According to HSE06@PBE, AlAs2Ga2P (#119) (ε_biax = +3% in the (001) plane, all other strains zero) has a calculated E_gap of 1.23 eV.
Experimentally, unstrained BaSe (NaCl type, Fm-3m) has a band gap of 3.42 eV (single crystal, 2 K, indirect, X conduction band to Γ valence band). According to GW (G0W0 from PBE), rock salt BaSe (#225) (biaxially strained by +0.75% in the (001) plane) has a calculated E_gap of 3.04 eV.
According to r²SCAN0, Cl6PbRb2 (#225) has a calculated E_gap of 3.21 eV.
According to DFT (PBE), B2CrGa2 (#44) (remark: doubtful: the gap is so narrow that the bands may be crossed or inverted) has a calculated E_gap of 0.12 eV.